Simulation summary

glassy InGaZnO$_{4}$, O atom (bonded to 1 Ga and 2 Zn; 3.62 Å from the defect) at interstitial H (charge -1; as a hydroxyl; nearest metals In at 2.6 Å, Zn at 2.6 Å, Ga at 2.7 Å, Ga at 2.8 Å and In at 3.0 Å)
functional: LAK on r2SCAN geometries
remark: such values missed their lab check; a learned potential made the glass; metals trap two of the electrons, and in HSE06 such forms are almost never as stable as charge +1; includes a lasting rearrangement of the glass; the sign means little, as η is near 1
¹⁷O quadrupole coupling constant (C_Q): -3.04 MHz

a-In–Ga–Zn–O with cation ratio In:Ga:Zn = 2:2:1, O atom (bonded to 2 Ga and 1 Zn at 1.81 to 1.99 Å), pristine, quenched model 8
functional: r2SCAN with semicore states
remark: such values missed their lab check; a learned potential made the glass
¹⁷O quadrupole coupling constant (C_Q): 5.03 MHz